Computed values

When neutral Ga on the Al site (site 2 of 2) in tetragonal ordered IrGa0.2Al0.8 (P4/mmm) (40-atom simulation cell, with respect to the elemental phases) is calculated with r2SCAN+D3(BJ)-ATM, the E_form is 1.25 eV.
When tetragonal CuIn4Y5 (P4/mmm) is calculated with PBEsol, the C33 is 88.95 GPa, the C44 is 49.58 GPa, the ν (Hill average) is 0.287, the speed of sound (longitudinal, polycrystalline) is 4.096 km/s, the polycrystalline transverse sound velocity is 2.240 km/s and the Debye temperature derived from elastic moduli is 256.4 K.
We ran HSE06 on a (010) slab of orthorhombic barium vanadium sulfide (film thickness 5.7 Å) and found that its magnetic moment per atom is 0.20 μB/atom.
When the (100) surface of Cs2MoOCl5 (I4mm) (3.6 Å film) is calculated with HSE12s, the calculated energy band gap is 3.31 eV.
We ran HSE06 on triclinic CoCu4S7SiSn (P1) (remark: not the ground state) and found that its electron band mass is 0.39 m_0.
We ran PBEsol on a substitutional Ni impurity at the Fe site in tetragonal CuFe2Hf3 (P4/mmm) (substituted fraction x = 1/8) and found that its average DOS within approximately ±0.4 eV of the Fermi level is 0.756 states/eV per atom and its DOS spin polarization near EF is 3.16 %.
When monoclinic AlCu2S2ScSe2 (C2) is calculated with r²SCAN, the directional harmonic mean hole mass ⟨1/mh*⟩⁻¹ is 1.101 m_0.
When the (010) surface of Sc7Rh2Se2 (Imm2) (7.0 Å film) is calculated with r²SCAN, the specific surface energy is 1.88 J m⁻².
We ran HSEsol on N substituting for O (next to 1 Hf and 2 Sn) in Hf2SnGeO8 (Pmmm) (1 in 24) and found that its calculated max. energy gap near EF is 2.655 eV, its calculated gap between the highest occupied and lowest unoccupied levels is 2.655 eV, its net μ_spin per cell is 1 μB and its max. atomic spin moment ms is 0.747 μB.
When a (101) slab of tetragonal PbYb (P4/mmm) (film thickness 13.8 Å) is calculated with PBEsol, the average DOS within approximately ±0.2 eV of the Fermi level is 1.637 states/eV per atom.
When the (110) surface of CrB-type YGe (Cmcm) (15.8 Å film) is calculated with r²SCAN, the avg. NN distance rNN is 2.805 Å, the extent of the slab's atomic coordinates along the surface normal is 14.36 Å and the minimum nearest-neighbour distance is 2.676 Å.
We ran PBEsol on a (101) slab of tetragonal Al2Co3Mo (P4/mmm) (film thickness 7.9 Å) and found that its average DOS within approximately ±0.2 eV of the Fermi level is 0.831 states/eV per atom.
We ran LDA (VWN) on a (0001) slab of hcp cobalt (film thickness 6.0 Å) and found that its magnetic moment per atom is 1.61 μB/atom.
When a (100) film of Zr2Sn (about 8 Å thick, with Al for the outermost Sn) is calculated with HSE06, the electron work function is 3.53 eV.
We ran PBEsol on the (110) surface of TiVWMn (F-43m) (8.5 Å film) and found that its specific surface energy is 2.87 J m⁻².
When a (11-20) slab of trigonal ordered In0.5Ga0.5P0.75As0.25 (P3m1) (film thickness 10.1 Å) is calculated with PBEsol, the VBM depth below vacuum is 5.15 eV.
When the (010) surface of BaMg5Ga2 (Immm) (12.2 Å film) is calculated with PET-MAD-S 1.6 (machine-learned potential), the specific surface energy is 0.69 J m⁻².
We ran HISS on a (010) slab of orthorhombic scandium(III) telluride (Immm) (film thickness 8.7 Å) and found that its calculated energy band gap is 1.69 eV.
When the (11-20) surface of Ta2TiSiC4 (P3m1) (4.9 Å film) is calculated with r2SCAN+SOC, the EA is 4.02 eV.
We ran TM on the (100) surface of IrCuZnGa (I-4m2) (3.8 Å film) (remark: doubtful: it includes the strain energy of another functional's geometry) and found that its specific surface energy is 1.86 J m⁻².
We ran r²SCAN on a neutral P vacancy (site 1 of 2) in Al3PAsSb (P1) (48-atom cell) and found that its net μ_spin per cell is 1 μB and its max. atomic spin moment ms is 0.201 μB.
We ran SevenNet-l3i5 (machine-learned potential) on monoclinic MoPdSe4 (P2_1/c) and found that its average volume per atom is 20.3 Å³/atom.
We ran PBEsol on a (010) slab of orthorhombic ordered TaNiGe0.5Si0.5 (Pmc2_1) (film thickness 21.2 Å) and found that its specific surface energy is 2.68 J m⁻².
When a neutral C interstitial in rhombohedral Pt3Se4 (R-3m) (28-site supercell) is calculated with HSE06, the average DOS within approximately ±0.4 eV of the Fermi level is 0.271 states/eV per atom.
We ran PBEsol on a substitutional Sc impurity at the vanadium site (site 4 of 4) in triclinic vanadium oxydifluoride (P1) (substituted fraction x = 1/12) and found that its net μ_spin per cell is 10 μB and its max. atomic spin moment ms is 1.234 μB.
We ran r²SCAN on the (010) surface of Hf2ZrCN2 (Immm) (11.4 Å film) and found that its avg. NN distance rNN is 2.229 Å, its extent of the slab's atomic coordinates along the surface normal is 9.236 Å and its minimum nearest-neighbour distance is 2.146 Å.
We ran r²SCAN on a substitutional Ga impurity at the Au site (next to 4 Ag and 8 Au) in tetragonal Ag4Au5 (I4/mmm) (substituted fraction x = 1/15) (remark: doubtful) and found that its energy of substitution is 0.05 eV.
We ran vdW-DF2 on triclinic Al11Co7Ge (P1) (intermediate pair) and found that its average DOS within approximately ±0.4 eV of the Fermi level is 0.518 states/eV per atom.
We ran HSE12 on Y5IrZn4 (P4/mmm) and found that its calculated energy band gap is 0.00 eV.
We ran PBEsol on orthorhombic ordered In0.4Ga0.2Al0.4As (Imm2) (remark: without LO-TO splitting) and found that its highest phonon wavenumber at q = 0 (without LO–TO splitting) is 365 1/cm.
We ran PBEsol on the (010) surface of GeO2 (Cc) (4.5 Å film) and found that its specific surface energy is 0.40 J m⁻².
When a (100) slab of tetragonal FeRu2V5 (I4/mmm) (film thickness 4.1 Å) is calculated with HISS, the average DOS within approximately ±0.2 eV of the Fermi level is 0.530 states/eV per atom.